Simulation summary

1. hafnium tantalum silicide HfTaSi in I4/mmm: vdW-DF-cx density of states N(E) averaged over approximately EF ± 0.2 eV 0.438 states/eV per atom
2. zirconium niobium nitride Zr3NbN4 in R-3m: PBEsol density of states N(E) averaged over approximately EF ± 0.2 eV 0.365 states/eV per atom
3. titanium zinc arsenide Ti6ZnAs2 in P-62m, (10-10)-oriented surface, d_slab = 5.9 Å: HSE06 density of states N(E) averaged over approximately EF ± 0.2 eV 1.109 states/eV per atom
4. intermetallic Hf3Ti2In, (010) thin film, thickness ≈ 13 Å, indexed as {110} in the underlying tetragonal cell, Zr substituted for the outermost Ti: PBEsol density of states N(E) averaged over approximately EF ± 0.2 eV 1.149 states/eV per atom, spin polarization ratio near the Fermi energy 4.62 %, maximum spin magnetic moment on a single atom 0.129 Bohr magnetons
5. intermetallic CaCu2In in Pmma, (001)-oriented surface, d_slab = 21.5 Å: PBEsol+D3(BJ) density of states N(E) averaged over approximately EF ± 0.2 eV 0.510 states/eV per atom
6. intermetallic MgSc2Co in P4/mmm: r2SCAN density of states N(E) averaged over approximately EF ± 0.2 eV 0.407 states/eV per atom, spin polarization ratio near the Fermi energy 38.75 %, maximum spin magnetic moment on a single atom 1.260 Bohr magnetons
7. intermetallic FePt3Ni3 in R3m, (11-20)-oriented surface, d_slab = 6.6 Å: PBEsol (remark: doubtful: the cell isn't fully relaxed) density of states N(E) averaged over approximately EF ± 0.2 eV 1.431 states/eV per atom, spin polarization ratio near the Fermi energy -49.36 %, maximum spin magnetic moment on a single atom 3.054 Bohr magnetons
8. Mn in Cmcm, (010)-oriented surface, d_slab = 13.7 Å: PBEsol density of states N(E) averaged over approximately EF ± 0.2 eV 1.381 states/eV per atom
9. Ti4SnC2Se in P-6m2, (11-20) surface, 4.8 Å film: HSE06 density of states N(E) averaged over approximately EF ± 0.2 eV 0.187 states/eV per atom
10. Ti3TaSn2 in P-3m1, (10-10) surface, 12.1 Å film: vdW-DF-C09 density of states N(E) averaged over approximately EF ± 0.2 eV 0.970 states/eV per atom
11. CoCu2Al3 in P3m1, (11-20) surface, 6.8 Å film: vdW-DF-cx density of states N(E) averaged over approximately EF ± 0.2 eV 0.603 states/eV per atom, maximum spin magnetic moment on a single atom 1.151 Bohr magnetons
12. A-type Tb2O3: PBEsol density of states N(E) averaged over approximately EF ± 0.2 eV 2.530 states/eV per atom, spin polarization ratio near the Fermi energy -100 %, maximum spin magnetic moment on a single atom 5.814 Bohr magnetons
13. intermetallic Pt4Cu in I4/m, (100)-oriented surface, d_slab = 9.1 Å: PBEsol density of states N(E) averaged over approximately EF ± 0.2 eV 1.514 states/eV per atom
14. intermetallic VWSn in I4/mmm: AM05 density of states N(E) averaged over approximately EF ± 0.2 eV 0.955 states/eV per atom
15. Hf2Nb2CN2 in Imm2, (010)-oriented surface, d_slab = 4.5 Å: PBEsol density of states N(E) averaged over approximately EF ± 0.2 eV 0.590 states/eV per atom
16. barium scandium silicide BaScSi in P4/nmm, (100)-oriented surface, d_slab = 4.8 Å: HSEsol density of states N(E) averaged over approximately EF ± 0.2 eV 0.922 states/eV per atom
17. lanthanum nickel silicide La2Ni3Si2 in C2/m: HSE12 density of states N(E) averaged over approximately EF ± 0.2 eV 0.475 states/eV per atom
18. intermetallic La3Pt3Ni in Imm2: r2SCAN density of states N(E) averaged over approximately EF ± 0.2 eV 0.755 states/eV per atom
19. intermetallic NiCu2 in P-3m1, (10-11)-oriented surface, d_slab = 10.2 Å: HSE06 density of states N(E) averaged over approximately EF ± 0.2 eV 0.419 states/eV per atom
20. Ni3AgAl4 in P4/mmm, (110) surface, 8.1 Å film: r2SCAN (remark: doubtful) density of states N(E) averaged over approximately EF ± 0.2 eV 0.492 states/eV per atom
21. intermetallic TiTaWAl, (110) thin film, ~12 Å thick, outermost Al replaced by Ga: SOGGA density of states N(E) averaged over approximately EF ± 0.2 eV 0.762 states/eV per atom
22. W2P3 in C2/m, (001) surface, 7.6 Å film: vdW-DF density of states N(E) averaged over approximately EF ± 0.2 eV 0.615 states/eV per atom
23. gold tin antimonide AuSn3Sb in P2_1/c, (010)-oriented surface, d_slab = 6.7 Å: PBEsol density of states N(E) averaged over approximately EF ± 0.2 eV 0.381 states/eV per atom
24. titanium niobium carbide TiNb2C in P6_3/mmc, (10-10)-oriented surface, d_slab = 5.3 Å: HSE06 density of states N(E) averaged over approximately EF ± 0.2 eV 0.384 states/eV per atom
25. Ti4InSnC2 in P-6m2, (11-20) surface, 7.8 Å film: PBEsol density of states N(E) averaged over approximately EF ± 0.2 eV 0.672 states/eV per atom
26. LaPtAuAl2 in P4/nmm, (100) surface, 8.7 Å film: PBEsol density of states N(E) averaged over approximately EF ± 0.2 eV 0.626 states/eV per atom
27. intermetallic Pt2Sn3 in R-3c, (11-20)-oriented surface, d_slab = 10.2 Å: r2SCAN+SOC density of states N(E) averaged over approximately EF ± 0.2 eV 0.472 states/eV per atom
28. tantalum niobium carbide Ta4NbC4 in I4/m: rMS-RPBEl density of states N(E) averaged over approximately EF ± 0.2 eV 0.334 states/eV per atom
29. intermetallic CoPt2Al4 in R-3m, (0001)-oriented surface, d_slab = 13.5 Å: LDA (remark: doubtful: the average over energy may be far from the value at the Fermi level itself, and can even change the other way) density of states N(E) averaged over approximately EF ± 0.2 eV 0.157 states/eV per atom
30. Ca2Rh2Sb in C2/c, (100) surface, 4.8 Å film: r2SCAN density of states N(E) averaged over approximately EF ± 0.2 eV 0.551 states/eV per atom
31. intermetallic ZrIr in Cmcm, (001)-oriented surface, d_slab = 8.6 Å: r2SCAN+SOC density of states N(E) averaged over approximately EF ± 0.2 eV 0.723 states/eV per atom
32. intermetallic Mg2HfPt3 in P-3m1, (10-10)-oriented surface, d_slab = 11.8 Å: PBEsol density of states N(E) averaged over approximately EF ± 0.2 eV 0.489 states/eV per atom